DFT results

When Bi4PO4Cl (C2/m) (-1% biaxial strain in the (001) plane) is calculated with DFT (PBE), the energy relative to the unstrained cell is 1.726 meV/atom and the mean in-plane stress, positive in tension is -1.274 GPa. When β-Ge3N4 (P63/m) ((0001) in-plane biaxial strain of -0.75%) is calculated with DFT (PBEsol), the energy relative to the unstrained cell is 1.767 meV/atom and the mean in-plane stress, positive in tension is -3.090 GPa. When B2 Mo3 P2 W3 (Amm2) ((001) in-plane biaxial strain of +2%) is calculated with PET-MAD-S 1.6 (machine-learned potential), the energy relative to the unstrained cell is 12.28 meV/atom and the mean in-plane stress, positive in tension is 7.641 GPa. When Ge2 Sb1 Sc1 Te5 (P3m1) (-0.8% axial strain in the [1-100] direction) is calculated with rev-vdW-DF2, the energy relative to the unstrained cell is 0.388 meV/atom and the uniaxial stress, positive in tension is -0.510 GPa.